Compound; Symmetry; Case; Functional; Remark; Result
bare p(2x2) Si(100) slab with buckled Si–Si dimers; -; "band of the N-C stretch of CH3 bonded to N (mixed with the rock of CH3 bonded to N; N-C stretch of CH2 bonded to C and N; the higher in wavenumber of 2 such; one mode per cell) at the reacting site after the step Hf(NEtMe)4 → Hf(NEtMe)3* + NEtMe*, simulation cell of 1.2 nm²"; DFT-PBEsol; the product may have lower forms; average length of the stretching bonds 1.439 Å
RhAl; Pm-3m; brittle cleavage parallel to the (111) crystallographic plane, for a stepped cleave in a cell measuring 4.21 by 7.29 Å; RPBE on rescaled r2SCAN geometries; not checked against measurements; relaxed W_sep (two-surface total, lowest-energy r2SCAN geometry found) 3.94 J/m^2